First-principles data

transition-state theory on RPBE with r2SCAN+rVV10's prefactor run on isolated Au adatom at the B-type step (triangular microfacet) on Re(0001) (remark: the same calculation in r2SCAN+rVV10 missed its lab check on barriers) finished: step-down hop rate per path at 25 °C = 2.4e+09 s⁻¹, step-down hop rate per path at 100 °C = 7.5e+09 s⁻¹, step-down hop rate per path at 250 °C = 2.7e+10 s⁻¹
transition-state theory on r2SCAN+rVV10 with PBEsol's prefactor run on a single W adatom at an A step (with a square microfacet) of Rh(111) (remark: this method missed its lab check on barriers; the adatom is metastable, as it's lower once it enters or rearranges the surface; the slab's magnetism may be an artefact) finished: step-down hop rate per path at 25 °C = 1.6e-10 s⁻¹, step-down hop rate per path at 100 °C = 4.7e-06 s⁻¹, step-down hop rate per path at 250 °C = 0.59 s⁻¹, step-down hop rate per path at 400 °C = 400 s⁻¹
transition-state theory on RPBE with r2SCAN+rVV10's prefactor run on single Ta adatom at a close-packed step of Ir(100) (remark: the same calculation in r2SCAN+rVV10 missed its lab check on barriers) finished: step-down hop rate per path at 25 °C = 1.1e-22 s⁻¹, step-down hop rate per path at 100 °C = 8.7e-16 s⁻¹, step-down hop rate per path at 250 °C = 6.6e-08 s⁻¹, step-down hop rate per path at 400 °C = 0.0015 s⁻¹
transition-state theory on RPBE with PBEsol's prefactor run on isolated Ti adatom at the B-type step (triangular microfacet) on Pd(111) (remark: the same calculation in r2SCAN+rVV10 missed its lab check on barriers; the adatom is metastable, as it's lower once it enters or rearranges the surface; the slab's magnetism may be an artefact) finished: step-down hop rate per path at 25 °C = 1.6e-06 s⁻¹, step-down hop rate per path at 100 °C = 0.0077 s⁻¹, step-down hop rate per path at 250 °C = 120 s⁻¹, step-down hop rate per path at 400 °C = 26000 s⁻¹
transition-state theory on r2SCAN+rVV10 run on a single Nb adatom at a B step (with a triangular microfacet) of Cu(111) (remark: this method missed its lab check on barriers; the adatom is metastable, as it's lower once it enters or rearranges the surface; functionals disagree on its spin) finished: step-down hop rate per path at 25 °C = 0.017 s⁻¹, step-down hop rate per path at 100 °C = 11 s⁻¹, step-down hop rate per path at 250 °C = 19000 s⁻¹, step-down hop rate per path at 400 °C = 1.1e+06 s⁻¹
transition-state theory on PBEsol run on a single Bi adatom at a B step (with a triangular microfacet) of Ru(0001) (remark: the same calculation in r2SCAN+rVV10 missed its lab check on barriers) finished: step-down hop rate per path at 25 °C = 3.7 s⁻¹, step-down hop rate per path at 100 °C = 740 s⁻¹, step-down hop rate per path at 250 °C = 310000 s⁻¹, step-down hop rate per path at 400 °C = 8.8e+06 s⁻¹
transition-state theory on r2SCAN+rVV10 run on single Bi adatom at a close-packed step of Mo(110) (remark: this method missed its lab check on barriers; the slab's magnetism may be an artefact) finished: step-down hop rate per path at 25 °C = 0.020 s⁻¹, step-down hop rate per path at 100 °C = 12 s⁻¹, step-down hop rate per path at 250 °C = 17000 s⁻¹, step-down hop rate per path at 400 °C = 970000 s⁻¹
transition-state theory on PBEsol run on single Al adatom at a close-packed step of V(110) (remark: the same calculation in r2SCAN+rVV10 missed its lab check on barriers) finished: step-down hop rate per path at 25 °C = 3.6e-05 s⁻¹, step-down hop rate per path at 100 °C = 0.11 s⁻¹, step-down hop rate per path at 250 °C = 950 s⁻¹, step-down hop rate per path at 400 °C = 150000 s⁻¹
transition-state theory on PBEsol with r2SCAN+rVV10's prefactor run on isolated Ti adatom at the B-type step (triangular microfacet) on Os(0001) (remark: the same calculation in r2SCAN+rVV10 missed its lab check on barriers) finished: step-down hop rate per path at 25 °C = 0.037 s⁻¹, step-down hop rate per path at 100 °C = 25 s⁻¹, step-down hop rate per path at 250 °C = 42000 s⁻¹, step-down hop rate per path at 400 °C = 2.6e+06 s⁻¹